First-principles data

CoFe2F8 [C2/m] / r2SCAN+U / ΔEf -2.5 eV atom⁻¹
Fe14O21·3H2O [C2] / r2SCAN+U+rVV10 / min(E_non-FM) − EFM -256 meV per magnetic atom
ZrTiMn2Ge2 [Amm2] / r2SCAN+DMFT at 600 K with a fixed double counting, paramagnetic / theoretical paramagnetic-phase band gap from dynamical mean-field theory 0.0 eV / DMFT local moment μ_loc (instantaneous) 2.59 Bohr magnetons
V6MnSn [Pm-3] / r²SCAN / ΔEf -0.1 eV atom⁻¹